KSi (potassium silicide) (space group P-43n, No. 218) by r2SCAN -> linear pressure coefficient of E_g 88.8 meV/GPa, calculated dE_g/d ln V -1.58 eV, calculated V(∂E_g^dir/∂V) -1.58 eV, inverse volume compressibility 17.8 GPa
C17H16N4 (space group Pc, No. 7) by r²SCAN+rVV10 -> linear pressure coefficient of E_g 28.0 meV/GPa, calculated dE_g/d ln V -0.33 eV, calculated V(∂E_g^dir/∂V) -0.36 eV, inverse volume compressibility 11.7 GPa